Computed values

## KCu4Se3 in P4/mmm, +2.4% uniaxial strain along [100]
MACE-MPA-0 (machine-learned potential) results
cell volume per atom: 20.6 Å³ per atom

## trigonal Cd<sub>2</sub>SSe in P3m1, #156, -1.5% uniaxial strain along [0001]
HSE06@PBE results
calculated E<sub>g</sub> (direct): 1.531 eV

## Sn3ZnO4, sheet
DFT (PBEsol) results
lattice parameter a: 4.010 Å
lattice parameter b: 7.277 Å
average distance from each atom to its closest neighbor: 2.086 Å
thickness d from the bottommost to the topmost atom: 2.391 Å
min. Sn–1NN distance: 2.192 Å
distance from tin to the furthest atom in its first coordination sphere: 2.265 Å

## monoclinic ReWTe<sub>4</sub> in Cm, #8
DFT-LDA results
remark: doubtful: it includes the strain energy of another functional's geometry
enthalpy of formation: 0.09 eV atom⁻¹